Task: estimate the DFT (r2SCAN) result for a (102)-oriented CuAlSi2As4 surface (I-42m).
Answer: surface energy γ 0.8 J/m^2

Q: What does hybrid DFT (HSE06) give for Cu4Ge3O8 (R-3m)?
A: The calculated electronic band gap is 2.0 eV.

Q: What does r²SCAN+D4 give for BiScAlTe3 (P-3m1)?
A: The bulk modulus B is 23 GPa.

Q: What does r²SCAN+rVV10 give for InSnBi (P63/mmc)?
A: The density ρ is 8.56 g/cm³, the atomization energy per atom is 2.85 eV per atom and the DOS at the Fermi level is 0.449 per eV per atom.

Q: What does isotropic Eliashberg theory in r²SCAN give for Zr7N6H2 (R-3m)?
A: The superconducting transition temperature from isotropic Eliashberg theory is 8.1 K.

Q: What does r²SCAN+U give for NiPd3O4 (Cmmm)?
A: The shear modulus μ is 39 GPa and the elastic modulus (E) is 110 GPa.

Q: What does r²SCAN+rVV10 give for Mg3VS4 (R-3m)?
A: The mean free path above which phonons carry half of the heat at 300 K (Boltzmann transport, r²SCAN) is 16.9 nm and the 4ph scattering rate Γ_4ph normalised by the total rate for heat-carrying modes at 300 K (BTE with r2SCAN force constants) is 15.7 %.

Task: estimate the DFT (r2SCAN) result for Ba3Ca4Ru (C2/m).
Answer: site magnetic moment (max.) 0.17 μB, saturation magnetisation μ_0M_s 0.00 T, unsigned degree of spin polarisation at E_F 0.00 % and energy gain of the FM state over the most stable alternative spin configuration -59 meV per magnetic atom

Task: estimate the Boltzmann equation in the hybrid HSE06 result for ZnBeTe2 (P-4m2) (temperature: 300).
Answer: Tr(κ_ph)/3 at 300 K at the HSE06 level 20.4 W/mK, lowest principal lattice thermal conductivity (LTC) at 300 K from an HSE06 phonon BTE calculation 18.01 W/mK, max-to-min anisotropy ratio of the phonon thermal conductivity at 300 K from HSE06 BTE calculations 1.20, average phonon broadening relative to mode frequency at 300 K from the BTE with the HSE06 hybrid functional 0.50 % and relative weight of the Wigner coherence term in κ_lat at 300 K (BTE with the HSE06 hybrid functional) 0.20 %

Q: What does DFT (r2SCAN) give for La3Rh9SiB5 (P-62m)?
A: The volume per atom is 14 Å³/atom.

Task: estimate the Boltzmann equation in r²SCAN, with Be's mass set to 2 result for BeWN2 (R3m) (temperature: 300, mass of: Be, mass: 2.0).
Answer: directionally averaged κ_L at 300 K from the r2SCAN phonon BTE with one element's mass altered 116.46 W/mK, largest principal value of the r2SCAN BTE lattice thermal conductivity tensor at 300 K with the mass of one element artificially altered 124.30 W/mK, smallest principal component of the lattice thermal conductivity tensor at 300 K from the Boltzmann transport equation with r²SCAN and a modified mass for one element 100.79 W/mK, lattice thermal conductivity anisotropy κ_max/κ_min at 300 K with one element's mass changed (BTE, r2SCAN) 1.23, mean phonon thermal conductivity of the isotopically pure crystal at 300 K from the Boltzmann transport equation in r2SCAN, with the mass of one element altered 127.04 W/mK and mean relative phonon linewidth at 300 K (BTE, r2SCAN, one element's mass changed) 0.80 %

Task: estimate the DFT (r2SCAN) result for PbSb2S4 (Pnma).
Answer: formation energy per atom -0.4 eV per atom

Q: What does strained cells' stresses (r²SCAN+rVV10) give for KNaAl2Sb8 (Pmn21) (temperature: 600, carriers: electrons, doping: 19)?
A: The longitudinal elastic modulus (AMSET input) is 49 GPa.

Q: What does DFT (r2SCAN) give for wurtz-stannite Cu2MgSiSe4?
A: The bulk modulus B is 65 GPa.

Task: estimate the DFT (r2SCAN) result for CuBSeS (I212121).
Answer: net spin moment 0.0 Bohr magnetons per atom

Task: estimate the DFT (r2SCAN) result for Y5Ni2Bi (I4/mcm).
Answer: net spin moment 0.0 Bohr magnetons per atom